Calculated properties

DFT-HSE06 run on O vacancy in monoclinic HfO2(010) stack with TiN(001) electrodes and 7.5 extra O per nm², in m-HfO2, 4.6 Å from the outermost atomic plane of the electrode at interface 1, coordinated by 4 Hf, 9.4×10¹³ cm⁻² (remark: one site in one model; only metastable here; not checked against measurements) finished: formation energy with EF at the electrode Fermi level, relative to O2 molecules = 6.02 eV, ΔE for O scavenging from this site into an inner N site of the electrode, displaced N towards or into the interface (negative if favourable) = 5.44 eV, E_scav(O), this site → pre-existing V_N in the electrode (negative = exothermic) = 1.27 eV, relocation energy of oxygen from this site to the nearest interface (negative if favorable) = 3.75 eV
LAK run on O vacancy in an Mo(110)–m-HfO2(010)–Mo(110) sandwich containing 5.6 surplus O atoms per nm², in m-HfO2, 6.8 Å from the outermost atomic plane of the electrode at interface 1, coordinated by 4 Hf, 9.4×10¹³ cm⁻² (remark: one site in one model; not checked against measurements) finished: formation energy with EF at the electrode Fermi level, relative to O2 molecules = 6.69 eV, energy change on transferring O from this site to an interstitial site within the gate metal (negative if favorable) = 6.02 eV, relocation energy of oxygen from this site to the nearest interface (negative if favorable) = 2.87 eV
DFT-PBEsol run on O vacancy in an W(110)/monoclinic HfO2(010)/W(110) stack, interface 2, 1.3 Å from the electrode's outermost plane, site bonded to 1 Hf and 3 W, 9.4×10¹³ /cm² (remark: one site in one model; includes a wider rearrangement of the stack; not checked against measurements) finished: formation energy with EF at the electrode Fermi level, relative to O2 molecules = 4.50 eV, energy change on transferring O from this site to an interstitial site within the gate metal (negative if favorable) = 4.56 eV, relocation energy of oxygen from this site to the nearest interface (negative if favorable) = 0.21 eV
LAK run on interstitial O in a heterostructure of amorphous HfO2 between Ti3AlC(001) electrodes, interface 1, 9.1 Å from the electrode's outer plane, in the amorphous HfO2 film, 7.2×10¹³ /cm² (remark: one site in one model; includes a wider rearrangement of the stack; a lone defect's would differ; far spins add noise; only one void was searched; not checked against measurements) finished: formation energy with EF at the electrode Fermi level, relative to O2 molecules = -4.95 eV